Simulation summary

amorphous mixed oxide of indium, gallium and zinc in the atomic proportions 5:1:3, O atom (bonded to 2 In and 1 Zn; 3.02 Å from the defect) at interstitial H (charge +1; as a hydroxyl; nearest metals Zn at 2.3 Å, Zn at 2.4 Å, Zn at 2.6 Å, In at 2.8 Å and Zn at 3.0 Å)
functional: r2SCAN meta-GGA
remark: not checked against measurements; a learned potential made the glass; without the cell's charged background, about 0.2 eV higher per unit of positive charge; with the core hole its sign may differ
initial-state oxygen 1s core-electron binding energy minus its mean value in the film without defects: -0.43 eV
change in the atom's initial-state O 1s binding energy on introducing the defect: 0.05 eV